First-principles data

Ni9Si2Sb (P4/mmm), neutral Sb-on-Ni antisite (site 4 of 4), 48-atom cell
functional: HISS
near-Fermi-level density of states (DOS, window half-width ≈ 0.4 eV): 0.366 states/eV per atom

ordered PtS0.2Se1.8 (P3m1, No. 156), neutral Se_i center, periodic cell with 45 atoms
functional: r2SCAN-L
remark: doubtful
near-Fermi-level density of states (DOS, window half-width ≈ 0.4 eV): 0.222 states/eV per atom

NbWS3Se, neutral Se_S center (site 2 of 3) in a sheet, periodic cell with 36 atoms
functional: r2SCAN+SOC
near-Fermi-level density of states (DOS, window half-width ≈ 0.4 eV): 0.406 states/eV per atom

Sr-Zn-Al compound Sr3Zn3Al (P-1, No. 2), neutral v_Zn center (next to 2 Zn), periodic cell with 28 atoms
functional: rev-vdW-DF2
near-Fermi-level density of states (DOS, window half-width ≈ 0.4 eV): 0.733 states/eV per atom

zirconium aluminum telluride (Zr6AlTe2) (P31m, No. 157), Se_Te center, substitution level 1/6
functional: DFT (LDA)
near-Fermi-level density of states (DOS, window half-width ≈ 0.4 eV): 0.760 states/eV per atom

Pd-Cu compound PdCu4 (P4_2/m, No. 84), Li_Cu center (site 2 of 4), substitution level 1/32
functional: DFT-PBEsol
near-Fermi-level density of states (DOS, window half-width ≈ 0.4 eV): 0.315 states/eV per atom

Y-Ru-Al compound YRuAl11 (C2/m, No. 12)
functional: DFT-PBEsol
near-Fermi-level density of states (DOS, window half-width ≈ 0.4 eV): 0.420 states/eV per atom

Ca2AlO4 (I4/mmm), Si substituting for Al, 1 in 5
functional: HSE12
near-Fermi-level density of states (DOS, window half-width ≈ 0.4 eV): 0.409 states/eV per atom

TiNbCN (I4_1md, No. 109), Ta_Nb center, substitution level 1/8
functional: DFT (LDA)
near-Fermi-level density of states (DOS, window half-width ≈ 0.4 eV): 0.350 states/eV per atom

chromium titanium niobium nitride (Cr2TiNbN4) (P1, No. 1), S_N center (site 5 of 8), substitution level 1/16
functional: DFT-HSE06
near-Fermi-level density of states (DOS, window half-width ≈ 0.4 eV): 0.234 states/eV per atom
total spin moment per cell: 0.007 μ_B
maximum site-projected spin moment: 2.522 μ_B

ordered NbWS2.5Te1.5 (P3m1, No. 156), Ta_Nb center (site 2 of 2), substitution level 1/6
functional: rVV10
near-Fermi-level density of states (DOS, window half-width ≈ 0.4 eV): 0.504 states/eV per atom

magnesium rhodium zinc germanide (MgRh4Zn2Ge) (P4/mmm, No. 123), neutral v_Ge center, periodic cell with 32 atoms
functional: DFT-r2SCAN
near-Fermi-level density of states (DOS, window half-width ≈ 0.4 eV): 0.470 states/eV per atom

Hf-Pd-Al compound HfPd6Al (P4/mmm, No. 123)
functional: HISS
near-Fermi-level density of states (DOS, window half-width ≈ 0.4 eV): 0.188 states/eV per atom

Sc-Ir-Ag compound Sc4Ir3Ag (P4/mmm, No. 123), neutral v_Ag center, periodic cell with 32 atoms
functional: DFT-r2SCAN
remark: doubtful
near-Fermi-level density of states (DOS, window half-width ≈ 0.4 eV): 0.426 states/eV per atom

Mg-Pt-In compound MgPt2In (P4/mmm, No. 123), Pb_In center, substitution level 1/8
functional: DFT (LDA)
near-Fermi-level density of states (DOS, window half-width ≈ 0.4 eV): 0.332 states/eV per atom

calcium technetium fluoride (CaTcF6) (Fm-3m, No. 225), neutral v_Ca center, periodic cell with 32 atoms
functional: DFT-r2SCAN
remark: doubtful: the average over energy may be far from the value at the Fermi level itself, and can even change the other way
near-Fermi-level density of states (DOS, window half-width ≈ 0.4 eV): 1.020 states/eV per atom

Pu-Zn-Ga compound Pu2Zn3Ga (R-3m, No. 166)
functional: TM
near-Fermi-level density of states (DOS, window half-width ≈ 0.4 eV): 1.423 states/eV per atom
spin polarization P close to the Fermi level: 67.80 %
maximum site-projected spin moment: 5.217 μ_B

Ir-Al-Sn compound Ir4Al3Sn3 (P2/m, No. 10)
functional: PBEsol+SOC
near-Fermi-level density of states (DOS, window half-width ≈ 0.4 eV): 0.324 states/eV per atom

zinc aluminum tin nitride (Zn3Al2Sn3N8) (Pm, No. 6), neutral Zn_i center, periodic cell with 32 atoms
functional: DFT-HSE06
near-Fermi-level density of states (DOS, window half-width ≈ 0.4 eV): 0.020 states/eV per atom

niobium platinum silicide (Nb2PtSi2) (C2/m, No. 12), neutral v_Si center (next to 7 Nb, 1 Pt and 1 Si), periodic cell with 30 atoms
functional: DFT-PBEsol
near-Fermi-level density of states (DOS, window half-width ≈ 0.4 eV): 0.493 states/eV per atom

Ru-Cu-Al compound Ru7CuAl6 (P4/mmm, No. 123), Cd_Al center (site 1 of 3), 8.33% Cd doping
functional: DFT-PBEsol
near-Fermi-level density of states (DOS, window half-width ≈ 0.4 eV): 0.923 states/eV per atom

La-Cd-Ga-Al compound LaCdGa2Al4 (P4/mmm, No. 123)
functional: DFT (LDA)
near-Fermi-level density of states (DOS, window half-width ≈ 0.4 eV): 0.380 states/eV per atom

Ti3Zr2C2N3 (C2/m, No. 12)
functional: TASK
near-Fermi-level density of states (DOS, window half-width ≈ 0.4 eV): 0.302 states/eV per atom

Ba-Sr-Ir compound Ba8Sr6Ir (R-3, No. 148)
functional: optPBE-vdW
near-Fermi-level density of states (DOS, window half-width ≈ 0.4 eV): 1.342 states/eV per atom

Mg-La-Ga compound Mg4LaGa3 (P4/mmm, No. 123), neutral Ga_Mg center, periodic cell with 32 atoms
functional: DFT-PBEsol
near-Fermi-level density of states (DOS, window half-width ≈ 0.4 eV): 0.340 states/eV per atom

Pt-Sn-Bi compound Pt9Sn2Bi (P4/mmm, No. 123), neutral v_Pt center (site 3 of 4), periodic cell with 24 atoms
functional: r2SCAN+SOC
near-Fermi-level density of states (DOS, window half-width ≈ 0.4 eV): 0.447 states/eV per atom

Ca3Pd9B2Ge (P-3m1, No. 164), Ga_B center, substitution level 1/4
functional: DFT (LDA)
near-Fermi-level density of states (DOS, window half-width ≈ 0.4 eV): 0.330 states/eV per atom

silver lead oxide (Ag5Pb2O6) (P-31m, No. 162), Cd_Ag center (3-fold site), substitution level 1/10
functional: DFT (LDA)
near-Fermi-level density of states (DOS, window half-width ≈ 0.4 eV): 0.156 states/eV per atom

niobium gold zinc carbide (Nb4AuZnC2) (P-6m2, No. 187), neutral C_Zn center, periodic cell with 32 atoms
functional: DFT-PBEsol
near-Fermi-level density of states (DOS, window half-width ≈ 0.4 eV): 0.453 states/eV per atom

Nb-Ru-Cu compound NbRu2Cu (P4/mmm, No. 123), neutral Cu_Nb center, periodic cell with 32 atoms
functional: BEEF-vdW
near-Fermi-level density of states (DOS, window half-width ≈ 0.4 eV): 1.046 states/eV per atom

Pd-Au-In compound PdAu14In (Amm2, No. 38)
functional: DFT-HSE06
near-Fermi-level density of states (DOS, window half-width ≈ 0.4 eV): 0.231 states/eV per atom

titanium tantalum chromium nitride (Ti4Ta3CrN6) (C2/m, No. 12)
functional: DFT-r2SCAN
near-Fermi-level density of states (DOS, window half-width ≈ 0.4 eV): 0.482 states/eV per atom
E_mix (ref. Ti2Cr2N3 and Ti2Ta2N3, both I4/mmm): 9.711 meV per atom